{"formula": "a-InGaZnO₄ (cooling rate 270 K/ps)", "case": "O atom (neighbours Ga at 1.87 Å (which has 4 O), In at 2.14 Å (6 O), In at 2.25 Å (6 O), In at 2.33 Å (6 O)), quenched sample no. 3, free of defects, convolved with a 1 eV broadening function, energies calibrated on the observed peak of ZnO", "xc": "r²SCAN with a full core hole", "remark": "such values missed their lab check; a learned potential made the glass", "leading-edge position of the O K-edge XAS at σ_abs = 0.25 Mb [eV]": 532.47, "centre of gravity of the oxygen K-edge X-ray absorption spectrum over 528–548 eV [eV]": 538.22, "O K-edge XAS peak position (1st of 3 peaks) [eV]": 533.9, "absorption peak position E_peak at the O K edge (peak 2 of 3) [eV]": 537.5, "energy of the 3rd of 3 peaks in the O K-edge XAS spectrum [eV]": 545.2}